- W3ReB4 (No. 25): r²SCAN volume per atom 10.3 A^3/atom
- LaRh2Pt3 (No. 191): r²SCAN net spin moment 0.00 μB/atom